Simulation summary

Task: estimate the PBEsol result for ScKO₂ (space group R3̄m) (+3% [11̄00] uniaxial strain, lateral dimensions fixed).
Answer: mean nearest-neighbour distance 2.290 angstrom, shortest O–neighbor distance in the first coordination shell 2.151 angstrom and largest O–ligand distance in the first coordination shell 2.191 angstrom

Task: estimate the rev-vdW-DF2 result for iron(II) telluride (space group Cmme) ((001) in-plane biaxial strain of +2.4%, no out-of-plane cell relaxation).
Answer: mean nearest-neighbour distance 2.543 angstrom, shortest Te–neighbor distance in the first coordination shell 2.543 angstrom and largest Te–ligand distance in the first coordination shell 2.543 angstrom

Task: estimate the PBE result for bismuth arsenate (space group Cmmm) (remark: doubtful).
Answer: mean nearest-neighbour distance 1.953 angstrom

Task: estimate the PBE result for HfGeSiN4 (space group Cm) (+2.4% biaxial strain in the (001) plane, other dimensions held).
Answer: mean nearest-neighbour distance 1.865 angstrom, shortest Hf–neighbor distance in the first coordination shell 2.058 angstrom and largest Hf–ligand distance in the first coordination shell 2.294 angstrom

Q: What does PBEsol give for Co₄Ru₂MoW (space group Amm2) ((001) in-plane biaxial strain of +3%, no out-of-plane cell relaxation)?
A: The mean nearest-neighbour distance is 2.546 angstrom, the shortest Co–neighbor distance in the first coordination shell is 2.534 angstrom and the largest Co–ligand distance in the first coordination shell is 2.697 angstrom.

Q: What does PBEsol give for In₃P₂Sb (space group I4̄m2) (lattice parameters set to In₃As₂Sb values)?
A: The mean nearest-neighbour distance is 2.672 angstrom and the avg. NN distance at the P site (4 neighbors) is 2.641 angstrom.

Task: estimate the PBE result for an ultrathin sheet of WSSe (strained +2% along both in-plane axes).
Answer: mean nearest-neighbour distance 2.479 angstrom, thickness d from the bottommost to the topmost atom 3.206 angstrom, shortest W–neighbor distance in the first coordination shell 2.442 angstrom and largest W–ligand distance in the first coordination shell 2.554 angstrom

Q: What does PBE+D3(BJ) give for GaAlSe₂Te (space group R3m) (lattice parameters set to SbGaSe₂Te values)?
A: The mean nearest-neighbour distance is 2.663 angstrom and the avg. NN distance at the Al site (6 neighbors) is 2.743 angstrom.

Task: estimate the PBEsol result for cubic perovskite SrNbO3 (space group Pm-3m) (+2.4% uniaxial strain along [111], other dimensions held).
Answer: mean nearest-neighbour distance 2.189 angstrom, shortest O–neighbor distance in the first coordination shell 2.025 angstrom and largest O–ligand distance in the first coordination shell 2.025 angstrom

Task: estimate the PBEsol result for an ultrathin sheet of tin diselenide (lattice parameters set to PtSe₂ values).
Answer: mean nearest-neighbour distance 2.683 angstrom, thickness d from the bottommost to the topmost atom 3.245 angstrom and avg. NN distance at the Sn site (6 neighbors) 2.683 angstrom

Task: estimate the r2SCAN result for WTa₃Si₂ (space group C2) (strained +3.6% in shear between [001] and [010]).
Answer: mean nearest-neighbour distance 2.560 angstrom, shortest W–neighbor distance in the first coordination shell 2.526 angstrom and largest W–ligand distance in the first coordination shell 3.309 angstrom

Task: estimate the PBE result for Al₂TaTi (space group P3m1) ((0001) in-plane biaxial strain of +2.4%, no out-of-plane cell relaxation).
Answer: mean nearest-neighbour distance 2.860 angstrom, shortest Al–neighbor distance in the first coordination shell 2.834 angstrom and largest Al–ligand distance in the first coordination shell 3.011 angstrom

Task: estimate the PBEsol result for an ultrathin sheet of Ti₂Te₃S (lattice parameters set to Mo₂Te₃S values).
Answer: mean nearest-neighbour distance 2.551 angstrom, thickness d from the bottommost to the topmost atom 3.896 angstrom and avg. NN distance at the Ti site (6 neighbors) 2.662 angstrom

Task: estimate the PBE result for AgLiGeS₃ (space group P2₁) ((001) in-plane biaxial strain of +2%, no out-of-plane cell relaxation).
Answer: mean nearest-neighbour distance 2.325 angstrom, shortest Li–neighbor distance in the first coordination shell 2.467 angstrom and largest Li–ligand distance in the first coordination shell 2.594 angstrom

Q: What does PBEsol give for an ultrathin sheet of BiGa₂SbSe₃Te₃?
A: The mean nearest-neighbour distance is 2.608 angstrom, the thickness d from the bottommost to the topmost atom is 7.986 angstrom, the cell length a is 3.989 angstrom, the b-axis length is 6.745 angstrom and the d_avg (Ga site to first-shell neighbours) is 2.852 angstrom.

Task: estimate the PBE+D3(BJ) result for Co₅SbO₁₂ (space group C2/m) (strained +1.5% in shear between [010] and [001]).
Answer: mean nearest-neighbour distance 1.896 angstrom, shortest Sb–neighbor distance in the first coordination shell 2.013 angstrom and largest Sb–ligand distance in the first coordination shell 2.015 angstrom

Task: estimate the PBEsol result for Ba₃Ge₂ (space group P4₃2₁2) (lattice parameters set to Ba₃Sn₂ values).
Answer: mean nearest-neighbour distance 3.165 angstrom and d_avg (Ge site to first-shell neighbours) 2.654 angstrom

Q: What does PBE give for AgCs₂AsCl₆ (space group Fm3̄m) (lattice parameters set to Cs₂AgSbCl₆ values)?
A: The mean nearest-neighbour distance is 2.848 angstrom and the avg. NN distance at the As site (6 neighbors) is 2.564 angstrom.

Q: What does PBEsol give for Ge₂STe (space group Cm) ((100) in-plane biaxial strain of -3%, no out-of-plane cell relaxation)?
A: The mean nearest-neighbour distance is 2.568 angstrom, the shortest Ge–neighbor distance in the first coordination shell is 2.489 angstrom and the largest Ge–ligand distance in the first coordination shell is 3.027 angstrom.

Q: What does PBE give for BaPbTi2O6 (space group Pmm2) (+3% biaxial strain in the (100) plane, other dimensions held)?
A: The mean nearest-neighbour distance is 2.027 angstrom, the shortest Ti–neighbor distance in the first coordination shell is 1.740 angstrom and the largest Ti–ligand distance in the first coordination shell is 2.090 angstrom.

Q: What does PBE give for Ti4CrFe2Pt (space group R3m) (on the lattice of Ti4CrFe2Ni)?
A: The mean nearest-neighbour distance is 2.490 angstrom and the avg. NN distance at the Pt site (14 neighbors) is 2.782 angstrom.

Q: What does PBE give for GaIn₂P₃ (space group P3m1) (lattice parameters set to In₂GaAs₃ values)?
A: The mean nearest-neighbour distance is 2.576 angstrom and the avg. NN distance at the P site (4 neighbors) is 2.621 angstrom.

Task: estimate the r2SCAN result for SnSi2CGe2 (space group P3m1) (+2% biaxial strain in the (0001) plane, other dimensions held).
Answer: mean nearest-neighbour distance 2.217 angstrom, shortest Ge–neighbor distance in the first coordination shell 2.384 angstrom and largest Ge–ligand distance in the first coordination shell 2.663 angstrom

Q: What does PBEsol give for Al₈TaTi₃ (space group Imm2) ((010) in-plane biaxial strain of +2%, no out-of-plane cell relaxation)?
A: The mean nearest-neighbour distance is 2.744 angstrom, the shortest Ta–neighbor distance in the first coordination shell is 2.756 angstrom and the largest Ta–ligand distance in the first coordination shell is 3.093 angstrom.

Q: What does r2SCAN give for rhombohedral scandium fluoride (space group R3̄c) (lattice parameters set to InF₃ values)?
A: The mean nearest-neighbour distance is 2.029 angstrom and the avg. NN distance at the Sc site (6 neighbors) is 2.029 angstrom.

Q: What does PBEsol give for HZO (space group P4̄m2) (strained +4.5% in shear between [001] and [110])?
A: The mean nearest-neighbour distance is 2.062 angstrom, the shortest O–neighbor distance in the first coordination shell is 2.055 angstrom and the largest O–ligand distance in the first coordination shell is 2.072 angstrom.

Q: What does PBEsol give for FeMnSr₂O₆ (space group P4/mmm) ((100) in-plane biaxial strain of +1.6%, no out-of-plane cell relaxation)?
A: The mean nearest-neighbour distance is 2.072 angstrom, the shortest Mn–neighbor distance in the first coordination shell is 1.920 angstrom and the largest Mn–ligand distance in the first coordination shell is 1.922 angstrom.

Task: estimate the PBE result for Cu₄RbS₃ (space group P4/mmm) (strained +5.4% in shear between [110] and [001]).
Answer: mean nearest-neighbour distance 2.462 angstrom, shortest Rb–neighbor distance in the first coordination shell 3.338 angstrom and largest Rb–ligand distance in the first coordination shell 3.950 angstrom

Task: estimate the PBEsol result for Ru₃Sb (space group Pm3̄m) (lattice parameters set to Ni₃Sb values).
Answer: mean nearest-neighbour distance 2.603 angstrom and avg. NN distance at the Ru site (12 neighbors) 2.603 angstrom

Q: What does PBE give for OsLiGe₂O₆ (space group Fm3̄m) (lattice parameters set to LiOsPb₂O₆ values)?
A: The mean nearest-neighbour distance is 2.104 angstrom and the avg. NN distance at the Ge site (12 neighbors) is 2.824 angstrom.

Q: What does PBE+D3(BJ) give for CuAsPCl (space group P3m1) (lattice parameters set to CuSbPCl values)?
A: The mean nearest-neighbour distance is 2.497 angstrom and the avg. NN distance at the As site (4 neighbors) is 2.555 angstrom.

Q: What does r2SCAN give for barium stannate (space group Pm3̄m) (lattice parameters set to BaFeO₃ values)?
A: The mean nearest-neighbour distance is 2.134 angstrom and the avg. NN distance at the Sn site (6 neighbors) is 1.971 angstrom.